Computed values

Cu2Ga2Sn (P-3m1) by DFT-LDA => density of states within about 0.2 eV of the Fermi energy 0.332 states/eV per atom
PbHgSe2 (Amm2), at 4 GPa by r2SCAN+rVV10 => density of states within about 0.2 eV of the Fermi energy 0.239 states/eV per atom, average Fermi velocity 5.141 10⁵ m/s
YTiPt2 (P4/mmm) by AM05 => density of states within about 0.2 eV of the Fermi energy 0.779 states/eV per atom, average Fermi velocity 3.799 10⁵ m/s
CaPt2GaSn (P4/nmm) by SOGGA => density of states within about 0.2 eV of the Fermi energy 0.505 states/eV per atom
strontium digallide (P6/mmm), ε = +4.5% along [1-100], all other strain components zero by GGA-PBEsol => density of states within about 0.2 eV of the Fermi energy 0.490 states/eV per atom, average Fermi velocity 5.126 10⁵ m/s, tension-positive uniaxial stress 4.704 GPa
SRO (P63mc), at 15 gigapascals by HSEsol => density of states within about 0.2 eV of the Fermi energy 0.469 states/eV per atom
Nb2Mo5 (C2/m), +3% equibiaxial strain in (001), other strain components zero by HSE => density of states within about 0.2 eV of the Fermi energy 0.431 states/eV per atom, strain energy 50.92 meV/atom, average in-plane stress (tensile positive) 15.81 GPa
O3-NaTiO2 by GGA-PBEsol => density of states within about 0.2 eV of the Fermi energy 0.491 states/eV per atom, average Fermi velocity 3.189 10⁵ m/s
VWIn (P3m1), on the lattice of VWAl by HSE => density of states within about 0.2 eV of the Fermi energy 0.151 states/eV per atom, average Fermi velocity 7.136 10⁵ m/s
ordered SrPtSi0.5Ge2.5 (Amm2) by r²SCAN => density of states within about 0.2 eV of the Fermi energy 0.311 states/eV per atom
Pt3Se (Cmcm) by GGA-PBEsol => density of states within about 0.2 eV of the Fermi energy 0.718 states/eV per atom
RuPd3 (Pm-3m) by GGA-PBEsol => density of states within about 0.2 eV of the Fermi energy 1.532 states/eV per atom, G_Hill 99.03 GPa, aggregate Young's modulus Y (VRH) 260.9 GPa, elastic stiffness c11 321.7 GPa, elastic stiffness c12 195.9 GPa, elastic stiffness c44 134.3 GPa
SrAu2Sn2 (P4/nmm), on the lattice of SrAu2Zn2 by GGA-PBEsol (remark: doubtful) => density of states within about 0.2 eV of the Fermi energy 0.399 states/eV per atom
Co4Cu3 (I4/mmm) by LDA (VWN) => density of states within about 0.2 eV of the Fermi energy 1.078 states/eV per atom, spin polarization P close to the Fermi level -65.26 %, largest on-site spin moment 1.522 μB
ScRhGe (P-62m), +1.6% uniaxial strain along [11-20], other dimensions held by GGA-PBEsol => density of states within about 0.2 eV of the Fermi energy 0.429 states/eV per atom, strain energy 3.267 meV/atom, tension-positive uniaxial stress 4.008 GPa
MgSr (Pm-3m) by MS-B86bl => density of states within about 0.2 eV of the Fermi energy 0.924 states/eV per atom, average Fermi velocity 5.141 10⁵ m/s
Hf6PtAl2 (P-62m), +1.6% uniaxial strain parallel to [1-100] by WC => density of states within about 0.2 eV of the Fermi energy 0.872 states/eV per atom
Ti4Pd2Si3Ge (Amm2) by r²SCAN => density of states within about 0.2 eV of the Fermi energy 0.495 states/eV per atom
NiAs-type platinum monobismuthide (P63/mmc) by GGA-PBEsol => density of states within about 0.2 eV of the Fermi energy 0.468 states/eV per atom, average Fermi velocity 8.936 10⁵ m/s, G_Hill 34.19 GPa, aggregate Young's modulus Y (VRH) 93.86 GPa, elastic stiffness c11 157.2 GPa, elastic stiffness c12 108.4 GPa
TaPd (P4/nmm), -1% uniaxial strain along [100] by r²SCAN => density of states within about 0.2 eV of the Fermi energy 0.507 states/eV per atom, average Fermi velocity 4.761 10⁵ m/s, strain energy 0.558 meV/atom, tension-positive uniaxial stress -1.069 GPa
NbSn2Se2S4 (C2/m), -0.75% biaxial strain in the (001) plane by DFT-LDA => density of states within about 0.2 eV of the Fermi energy 0.268 states/eV per atom
AuAg (Pm-3m) by r²SCAN => density of states within about 0.2 eV of the Fermi energy 0.268 states/eV per atom, average Fermi velocity 13.50 10⁵ m/s, energy per atom referenced to the P21/m structure 41.39 meV/atom
LaCuZnGe2 (I-4m2), constrained to the SrCuZnGe2 lattice by GGA-PBEsol => density of states within about 0.2 eV of the Fermi energy 0.465 states/eV per atom
Ir3Ni (P4/mmm), constrained to the Pt3Ni lattice by AM05 => density of states within about 0.2 eV of the Fermi energy 1.327 states/eV per atom, average Fermi velocity 3.580 10⁵ m/s